Simulation summary

When Rh(CH2CHCH2)(CO)2 adsorbed on O-precovered Rh(211) with 7.5 O atoms per nm² (1.07 nm² cell) is calculated with rev-vdW-DF2 (remark: this method missed its lab check on clean surfaces; the layer rearranges into a higher form than its reference, and a lower one may exist; it binds differently on the clean surface), the change in adsorption energy from the clean surface (positive if weaker) is 1.85 eV.
We ran RPBE//rev-vdW-DF2 on COOH adsorbate on Ru(10-15) predosed with 1.2 dmpd per square nanometre (1.69 nm² cell, dmpd: 2,4-dimethylpentadienyl) (remark: the same calculation in rev-vdW-DF2 missed its lab check on clean surfaces; the clean surface's cell may differ in width) and found that its change in adsorption energy from the clean surface (positive if weaker) is 0.18 eV.